Calculated properties

The (100) surface of LaCuOSe in P4/nmm (6.0 Å film) was studied in HSE06 hybrid DFT, where its EA equals 2.0 eV.
SnGeO4 in P21/c was studied in DFT (PBE), where its formation energy equals -1.6 eV/atom.
Within DFT (PBE), a (0 0 1) slab of monoclinic Mg$_{2}$Ag$_{5}$ in C2/m (6.6 Å thick film) is found to have a mean nearest-neighbour (NN) spacing of 2.843 Å, a slab thickness between the outermost nuclei of 5.329 Å and a minimum nearest-neighbour distance of 2.826 Å.
Cobalt-site copper (site 1 of 2) in monoclinic IrCo$_{2}$NiSi$_{4}$ in Pm (1 of 8 replaced) was studied in DFT (PBEsol), where its lattice parameter along the a axis equals 5.268 Å, its unit cell dimension b equals 3.186 Å, its lattice parameter c equals 5.866 Å, its mean distance between the dopant and its 6 nearest neighbours equals 2.407 Å and its ΔV/V (per-atom volumes) equals 1.157 %.
Within PET-OMat-S+D3(BJ) (machine-learned potential), As4P3I3 in Cm is found to have an arithmetic mean of the Voigt and Reuss shear moduli of 14.49 GPa, an E$_{Hill}$ of 37.22 GPa and a ν$_{VRH}$ of 0.284.
A (1 0 0) slab of orthorhombic ordered Si$_{1.5}$Ge$_{0.5}$C in Imm2 (9.6 Å thick film) was studied in r2SCAN meta-GGA, where its VBM depth below vacuum equals 5.5 eV.
monoclinic MgCdZnO$_{3}$ in Cm was studied in DFT (PBEsol), where its cell volume per atom equals 13 Å³/atom.
cubic Cs$_{4}$Sn$_{3}$PbCl$_{12}$ in Im$\bar{3}$m was studied in DFT (PBEsol), where its CBM effective mass equals 0.17 m_0.